{"formula": "triclinic Zn₄HgSeTe₄", "sg": "P1", "xc": "PBEsol", "theoretical band-gap energy [eV]": 0.68}
{"formula": "monoclinic HfTiSe₄ (hafnium titanium selenide)", "sg": "P2/m", "xc": "HSEsol", "theoretical band-gap energy [eV]": 0.39}
{"formula": "AcLa2O4Br", "sg": "P4/mmm", "xc": "PBEsol", "theoretical band-gap energy [eV]": 2.60}
{"formula": "cubic Nb-V-W compound Nb₂VW", "sg": "Fm3̄m", "case": "(110) surface, 6.7 Å thick film", "xc": "HSE12s+SOC", "theoretical band-gap energy [eV]": 0.00}